Simulation summary

Q: What does r2SCAN+rVV10 give for CuC₁₀O₂N₂H₈S₂ (space group P-1, No. 2)?
A: The hole mass (at 9° from the normal to the bc plane) is 2.7 m_e, the hole mass (at 11° from c) is 14 m_e and the hole mass (at 10° from the normal to the ac plane) is 23 m_e.

Task: estimate the r2SCAN+rVV10 result for CaSrNI (space group R3m, No. 160).
Answer: hole mass (in the ab plane) 9.1 m_e and hole mass (along c) 38 m_e